Calculated properties

* TlMnSe$_2$ (thallium manganese selenide) (R-3m): r²SCAN formation enthalpy -0.67 eV per atom
* KNb(AsO$_4$)$_2$ (Pnma): r2SCAN+rVV10 net spin moment 0.00 μB per atom
* K$_2$Fe$_4$O$_7$ (potassium iron oxide) (P-31m): r2SCAN+U, fully quasi-harmonic mean linear CTE at room temperature (r2SCAN+U, full QHA) 9.7 ppm/°C
* NiMnCr$_2$O$_6$ (nickel manganese chromium oxide) (R3): r²SCAN mean atomic volume 9.5 Å³ per atom